Simulation summary

LiInPtSn in F-43m by WC => average volume per atom 18.0 Å³/atom